Calculated properties

Crystal  Space group  System  Method  Remark  Result
Nb2V3Fe  P63/mmc  (10-10) surface, 8.6 Å film  r²SCAN+rVV10  -  work function φ 4.31 eV
monoclinic In2PAs  Cm, #8  (010) face, 6.3 Å slab  HSE12  -  VBM depth below vacuum 5.58 eV
PtAu  P4/mmm  -  r²SCAN  doubtful  isotropic shear modulus μ (Hill approximation) 34.73 GPa; VRH Young's modulus 98.68 GPa; VRH Poisson's ratio 0.420; polycrystalline longitudinal sound velocity 3.570 km s⁻¹; transverse wave speed cT in a polycrystalline solid 1.322 km s⁻¹; Debye temperature ΘD from the average sound velocity 175.9 K
trigonal Fe2Te  P-3m1, #164  -  PBEsol+DMFT  -  largest long-lived d-shell local moment in the paramagnetic state 2.261 Bohr magnetons; max. instantaneous d moment 2.569 Bohr magnetons